crystal; case; theory; remark; Et − Ev (+3/+2), a-InGaZnO4 [eV]; Et − Ev (+1/0), a-InGaZnO4 [eV]
nitrogen on the oxygen site near the interface of a-SiO2 on a-InGaZnO4; 1.1 Å into the amorphous InGaZnO4 from interface 2; TASK; "one site in one model; one charge is only metastable; the glass itself may hold the carrier; includes a wider rearrangement of the stack; the same calculation in HSE06 missed its lab check"; -0.73; -0.55